Calculated properties

AsBaO6SrY in F-43m; r²SCAN+D3(BJ)-ATM; relative permittivity εr (electronic contribution, averaged over directions): 3.975; orientationally averaged refractive index in the long-wavelength limit: 1.994; extraordinary minus ordinary refractive index: 0.000
CaSSn2SrTe3 in Pm; GGA-PBEsol (remark: doubtful: the cells may differ in a second way, such as a distortion that only some of them made, so their differences needn't come from the stated change); relative permittivity εr (electronic contribution, averaged over directions): 10.90